Computed values

crystal & symmetry & method & mass per unit volume [g/cm^3] & energy relative to competing phases [meV atom⁻¹] & cohesive energy [eV/atom] & DOS at E$_F$ [per eV per atom] \\
\hline
YPt4Cu6Au2 & Immm & DFT (r2SCAN) & 14.27 & 48 & 4.73 & 0.36 \\
Fe$_6$AlTe$_3$ & Cmcm & DFT (r2SCAN) & 6.32 & 280 & 3.74 & 0.45 \\